Calculated properties

Q: What does r2SCAN give for tetragonal SmZn12 (I4/mmm, No. 139) (remark: without LO-TO splitting)?
A: The highest zone-center phonon frequency is 260 cm-1.

Task: estimate the r2SCAN+U and HSE06 result for monoclinic MnSeO3 (P2_1/c, No. 14).
Answer: strongest infrared line 658 cm-1, strongest infrared line's intensity 388 km/mol, total infrared intensity 2591 km/mol and highest polar longitudinal frequency 890 cm-1

Task: estimate the r2SCAN+rVV10 and r2SCAN result for monoclinic ordered Sn0.25Ge0.75S (Pm, No. 6) (remark: signs depend on the cell's orientation).
Answer: piezoelectric strain coefficient (d11) 10.3 pC/N, piezoelectric strain coefficient (d12) -1.8 pC/N, piezoelectric strain coefficient (d13) -2.0 pC/N, piezoelectric strain coefficient (d15) 3.7 pC/N, piezoelectric strain coefficient (d24) 1.3 pC/N and piezoelectric strain coefficient (d26) 6.8 pC/N

Q: What does r2SCAN+rVV10 and r2SCAN give for orthorhombic Ag2SiTe2Se (Cmc2_1, No. 36)?
A: The electron Frohlich coupling is 0.207, the electron polaron binding is 4.7 meV, the electron polaron mass is 0.13 m_e, the hole Frohlich coupling is 0.446, the hole polaron binding is 10 meV and the hole polaron mass is 0.63 m_e.